We ran HSE06 with spin-orbit coupling on rhombohedral O$_{6}$Pb$_{2}$ScTa and found that its linear spin-splitting coefficient at the valence band maximum (HSE06) is 0.25 eV Å, its overall single-axis fraction of the CBM spin texture (HSE06) is 55 %, its HSE06 lowest direct band gap minus fundamental band gap, both including spin–orbit coupling is 0.00 eV, its overall single-axis fraction of the VBM spin texture (HSE06) is 49 % and its valley splitting at the valence band maximum (HSE06) is 0.000 meV.